Computed values

DFT-HSE06 run on Mo-site Co paired with a neighbouring Te vacancy in free-standing ML 2H-MoTe₂ (remark: such sites, shapes and spins missed their lab check) finished: distance from the Co atom to its nearest neighbour, Te (charge -1) = 2.50 Å, Bader charge of the Co atom (charge -1) = 0.26 e, distance from the Co atom to its nearest neighbour, Te (charge -2) = 2.50 Å, Bader charge of the Co atom (charge -2) = 0.12 e
r²SCAN+rVV10 run on α-Bi₂Te₃, substitutional Co on the Bi site (Co_Bi) (remark: this charge state isn't settled) finished: distance from the Co atom to its nearest neighbour, Te (charge 0) = 2.63 Å, displacement of the Co atom from the lattice site (charge 0) = 0.36 Å